{"formula": "[Hf(C4H4O4)(OH)2(H2O)2](aq)", "case": "octahedral, singlet, ligand bound by 2 carboxyl O; ligand, in any protonation state: succinate", "xc": "ωB97M-V/SMD//B3LYP-D4 with no outer waters", "partial charge on Hf from IAO population analysis [e]": 1.73, "intrinsic atomic orbital charge on the succinate ligand [e]": -1.25, "average H2O ligand charge (IAO) [e]": 0.20, "mean q_IAO per OH ligand [e]": -0.43, "charge of the most positive hydrogen atom in the intrinsic atomic orbital basis [e]": 0.447}
{"formula": "[HfF4(H2O)4](aq)", "case": "dodecahedral, singlet", "xc": "ωB97M-V/SMD//B3LYP-D4 with no outer waters", "partial charge on Hf from IAO population analysis [e]": 1.83, "average net charge per F ligand from IAO population analysis [e]": -0.62, "average H2O ligand charge (IAO) [e]": 0.16, "charge of the most positive hydrogen atom in the intrinsic atomic orbital basis [e]": 0.431}